compound & space group & system & method & remark & result \\
\hline
rutile TiO2 & P42/mnm & Au on Ti's site, charge +1, atom: Au with 6 O at 1.98 to 2.00 Å, part of the defect & DFT-r2SCAN & - & net Bader charge on Au in the ground state 1.70 e \\
AlSc & Pm$\bar{3}$m & Au diffusing by the vacancy mechanism, substituting for Al, as a complex with a vacant Al site & DFT-r2SCAN & - & QTAIM charge of Au in the ground-state configuration -2.23 e; m_Au, lowest-energy state 0 μ_B; defect relaxation volume in the ground state -2.2 Å^3; minimum Au-Sc distance in the ground state 2.85 Å; minimum Au-Al distance in the ground state 3.21 Å \\
OsAl & Pm-3m & Au migration by the vacancy mechanism, on Os's site, paired with a vacancy of Os & DFT-r2SCAN & - & q$_{Bader}$(Au) at the transition state -1.60 e; local magnetic moment on Au in the transition state 0 μ_B; transition-state relaxation volume 5.6 Å^3; shortest Au-Al interatomic distance at the saddle point 2.67 Å; shortest Au-Os interatomic distance at the saddle point 2.92 Å \\
NiSi2 & Fm-3m & Au migration by the vacancy mechanism, on Si's site, paired with a vacancy of Si & DFT-r2SCAN & - & q$_{Bader}$(Au) at the transition state -0.41 e; local magnetic moment on Au in the transition state 0 μ_B; transition-state relaxation volume -3.2 Å^3; shortest Au-Ni interatomic distance at the saddle point 2.40 Å; shortest Au-Si interatomic distance at the saddle point 2.64 Å \\
niobium mononitride (NbN) & P$\bar{6}$m2 & Au diffusing by the vacancy mechanism, substituting for N, as a complex with a vacant N site & DFT-r2SCAN & - & q$_{Bader}$(Au) at the transition state -0.87 e; local magnetic moment on Au in the transition state 0 μ_B; transition-state relaxation volume 20.3 Å^3; shortest Au-N interatomic distance at the saddle point 2.15 Å; shortest Au-Nb interatomic distance at the saddle point 2.39 Å \\
niobium subnitride (Nb$_{2}$N) & P$\bar{3}$1m & Au diffusing interstitially & DFT-r2SCAN & - & q$_{Bader}$(Au) at the transition state -1.05 e; local magnetic moment on Au in the transition state 0 μ_B; transition-state relaxation volume 20.1 Å^3; shortest Au-Nb interatomic distance at the saddle point 2.35 Å; shortest Au-N interatomic distance at the saddle point 2.76 Å \\
zirconium disilicide (ZrSi$_{2}$) & Cmcm & Au diffusing interstitially, cell edges c, a, b in order of increasing length & DFT-r2SCAN & - & q$_{Bader}$(Au) at the transition state -1.35 e; local magnetic moment on Au in the transition state 0 μ_B; transition-state relaxation volume 22.1 Å^3; shortest Au-Si interatomic distance at the saddle point 2.30 Å; shortest Au-Zr interatomic distance at the saddle point 2.78 Å \\
additional gold atom in the amorphous W$_{39}$Si$_{23}$N$_{38}$ matrix & - & starting positions at the largest voids, after relaxation, mean over sites & DFT-r2SCAN & a learned potential made the glass & QTAIM charge of Au at the equilibrium position -0.45 e; Bader volume of Au at rest 20.9 Å^3; magnetic moment of Au at its equilibrium site 0 μ_B; nearest-neighbour distance from Au at its equilibrium position 2.34 Å \\
AlCTi$_{2}$ & P6$_{3}$/mmc & Au incorporated on the Ti sublattice ($\mathrm{Au_{Ti}}$) & DFT-r2SCAN & - & partial charge on gold from Bader analysis -1.36 e; magnetic moment on the Au atom 0 μ_B; Ω$_{rel}$ 0.4 Å^3; minimum Au-C distance 2.46 Å; minimum Au-Al distance 2.64 Å; minimum Au-Ti distance 3.08 Å \\
niobium disilicide (NbSi$_{2}$) & P6$_{2}$22 & Au diffusing by the vacancy mechanism, substituting for Nb, as a complex with a vacant Nb site & DFT-r2SCAN & - & QTAIM charge of Au in the ground-state configuration -0.84 e; m_Au, lowest-energy state 0 μ_B; defect relaxation volume in the ground state -2.4 Å^3; minimum Au-Si distance in the ground state 2.59 Å; minimum Au-Nb distance in the ground state 3.22 Å \\